Simulation summary

formula	functional	remark	minimum thermal conductivity at 300 K (Cahill-Pohl model) [W/m-K]	high-T Cahill-Watson-Pohl minimum thermal conductivity [W/m-K]	longitudinal speed of sound [km/s]	shear-wave velocity V$_S$ [km/s]
amorphous Zn60Sn23In17 oxide	r2SCAN+rVV10	a learned potential made the glass	0.94	1.1	5.14	2.50